Computed values

r2SCAN+D3(BJ)-ATM gives MgIn₂ZrN₄ (I4̄2m) an electron band mass of 0.33 m0.
PBEsol predicts that Lu₄Cu₄O₄SSe₃ (P4mm) has an electron band mass of 0.19 m0.
r²SCAN predicts that ScInS₂ (R3̄m) has an electron band mass of 0.87 m0.
r2SCAN+D3(BJ) predicts that BaSrAu₂Si₄P₆ (Pm) has an electron band mass of 0.61 m0.
r²SCAN gives BaVF₆ (R3̄m) (remark: doubtful) an electron band mass of 7.85 m0.
r²SCAN predicts that PtZnSi4N4 (P42/mcm) has an electron band mass of 1.44 m0.
r²SCAN predicts that Ba₂Lu₂O₅ (P4/mmm) has an electron band mass of 0.68 m0.
PBEsol predicts that TlHBr (Immm) (remark: doubtful) has an electron band mass of 0.57 m0.
r²SCAN predicts that CsBiTe₂ (R3m) has an electron band mass of 0.17 m0.
optB88-vdW predicts that NaK2I3 (P-3m1) has an electron band mass of 0.31 m0.
M11-L predicts that NaAgCl₆ (R3̄) (remark: doubtful: the gap is so narrow that the bands may be inverted) has an electron band mass of 2.97 m0.
r²SCAN predicts that Cs₂K₂BeAs₂ (R3̄m) has an electron band mass of 0.29 m0.
PBEsol gives AgCd₂AlS₄ (I4̄2m) an electron band mass of 0.16 m0.
LDA gives SrLa₂SnO₆ (R3) an electron band mass of 0.55 m0.
LDA predicts that CaHgBr2 (R-3m) has an electron band mass of 0.49 m0.
PBEsol gives NaGaGeBrCl₅ (P1) an electron band mass of 0.69 m0.